Compound	Symmetry	System	Method	Remark	Result
c-indium(III) oxide	-	defect pair of fluorine substituting for oxygen and a vacancy on the indium sublattice (F_O–V_In), In site type: 6 × O at mean 2.19 Å, spin polarization 1 μB at q = +1 and 0 μB at q = 0	HSE06	one charge is never the lowest (negative U)	configuration coordinate displacement ΔQ for the +1/0 transition 3.44 amu^½ Å; maximum atomic displacement between charge states +1 and 0 0.13 Å
InGaZnO4	P2/m	Li on Zn's site next to N on O's site, with its cations ordered, on the O site with 2 Ga + 2 Zn neighbours at a mean 2.03 Å, net spin 2 μB at charge +2 and 1 μB at charge +1, in a metastable form at charge +1	HSE06	one charge is never the lowest (negative U)	configuration coordinate displacement ΔQ for the +2/+1 transition 4.82 amu^½ Å; maximum atomic displacement between charge states +2 and +1 0.51 Å
hafnon (hafnium orthosilicate)	-	antimony substituting for hafnium (Sb_Hf), total spin moment of 1 μB in the 0 charge state and 0 μB in the -1 charge state	r²SCAN	one charge is never the lowest (negative U)	configuration coordinate displacement ΔQ for the 0/-1 transition 1.67 amu^½ Å; maximum atomic displacement between charge states 0 and -1 0.10 Å
4H-silicon carbide	No. 186	defect pair of oxygen substituting for carbon and an interstitial hydrogen atom (O_C–H_i), at the h site of C, total magnetic moment 0 μ_B for q = +3 and 1 μ_B for q = +2	DD-r2SCAN	one charge is never the lowest (negative U); the pair isn't bound at some charges	configuration coordinate displacement ΔQ for the +3/+2 transition 4.14 amu^½ Å; maximum atomic displacement between charge states +3 and +2 0.85 Å
α-quartz silicon dioxide	No. 154	defect pair of zirconium substituting for silicon and an oxygen self-interstitial (Zr_Si–O_i), total magnetic moment 1 μB for q = -1 and 0 μB for q = -2, metastable configuration at q = -1	DD-r2SCAN	-	configuration coordinate displacement ΔQ for the -1/-2 transition 3.49 amu^½ Å; maximum atomic displacement between charge states -1 and -2 0.40 Å
BN	F-43m	Mn on B's site, net spin 3 μB at charge +1 and 4 μB at charge 0, in a metastable form at charge +1	HISS	-	configuration coordinate displacement ΔQ for the +1/0 transition 0.93 amu^½ Å; maximum atomic displacement between charge states +1 and 0 0.11 Å
zinc-blende gallium(III) arsenide	No. 216	antisite gallium on the arsenic sublattice (Ga_As), total spin moment of 1 μB in the -1 charge state and 0 μB in the -2 charge state	HISS	-	configuration coordinate displacement ΔQ for the -1/-2 transition 2.38 amu^½ Å; maximum atomic displacement between charge states -1 and -2 0.13 Å
β-gallium(III) oxide	No. 12	bismuth substituting for gallium (Bi_Ga), Ga site type: 6 × O at mean 2.00 Å, spin polarization 0 μB at q = +2 and 1 μB at q = +1	r²SCAN	-	configuration coordinate displacement ΔQ for the +2/+1 transition 2.10 amu^½ Å; maximum atomic displacement between charge states +2 and +1 0.15 Å